| formula | system | method | remark | result |
|---|---|---|---|---|
| parallel bilayer of CdBr₂ sliding from AbC AbC to AbC BcA stacking | stacking notation starts at the bottom, capitals mark anions | r²SCAN+rVV10 | not checked against measurements | interlayer binding energy (in AbC BcA stacking) 11.75 meV/Å²; Eb for sliding from AbC BcA stacking 13.75 meV per unit cell; sliding barrier per area (out of AbC BcA stacking) 1.010 meV/Å²; sliding barrier out of AbC AbC stacking 13.37 meV per unit cell; peak interlayer shear stress (out of AbC BcA stacking) 223 MPa |
| AbA-BcB-CbC-stacked 3-layer WS₂ | stacking notation starts at the bottom, capitals mark anions | rev-vdW-DF2 | not checked against measurements; this method probably binds layers somewhat too strongly | areal binding energy per interlayer interface 22.61 meV/Å² |
| 5-layer stack of MoSe₂ in AbA BcB CaC AbA CaC stacking | stacking notation starts at the bottom, capitals mark anions | DFT-LDA | not checked against measurements; the LDA lacks long-range dispersion | areal binding energy per interlayer interface 12.87 meV/Å² |
| 3-layer stack of α-In2Se3-type In2S3 (fourfold side down) in AbBcA BaAcB AbBcA stacking | stacking notation starts at the bottom, capitals mark anions | r²SCAN+rVV10 | not checked against measurements; rough, as the gap is nearly or fully closed | areal binding energy per interlayer interface 16.96 meV/Å²; out-of-plane potential difference (top minus bottom, in vacuum) -3475.4 mV; out-of-plane polarization P_2D (positive upward) -30.772 pC/m |
| 4-layer GaSe slab stacked AbbA BaaB AbbA BaaB from bottom to top | stacking notation starts at the bottom, capitals mark anions | DFT-LDA | not checked against measurements; the LDA lacks long-range dispersion | areal binding energy per interlayer interface 8.80 meV/Å² |
| 3-layer MoS₂ with AbA BaB AbA stacking | stacking notation starts at the bottom, capitals mark anions | rev-vdW-DF2 | not checked against measurements; this method probably binds layers somewhat too strongly | areal binding energy per interlayer interface 22.74 meV/Å² |
| 4-layer GaS in the AbbA-BaaB-AccA-CaaC stacking order | stacking notation starts at the bottom, capitals mark anions | DFT-LDA | not checked against measurements; the LDA lacks long-range dispersion | areal binding energy per interlayer interface 8.46 meV/Å² |
| a bilayer of PtSSe (S-Pt-Se from the bottom) on ZrS2 sliding from AbC AcB to AbC BaC stacking | sites lettered from the bottom, anions in capitals, strained to a common lattice | DFT-LDA | not checked against measurements; the LDA lacks long-range dispersion | interlayer binding energy in AbC AcB stacking 12.64 meV/Å² |
| AbA BcB CbC AcA polytype of 4-layer WSe₂ | stacking notation starts at the bottom, capitals mark anions | rev-vdW-DF2 | not checked against measurements; sensitive to the choice of valence shells | areal binding energy per interlayer interface 22.66 meV/Å² |